Calculated properties

| Compound | Space group | System | Functional | Unit cell dimension a [Å] | Lattice parameter c [Å] | Density [g/cm^3] | Mean NN distance [Å] | Minimum first-shell distance around S [Å] | First-shell S bond distance (max.) [Å] |
|---|---|---|---|---|---|---|---|---|---|
| Ga₂S₂Te | I4₁md, no. 109 | at a pressure of 2 GPa | DFT-PBEsol | 6.933 | 9.924 | 4.612 | 2.344 | 2.292 | 2.340 |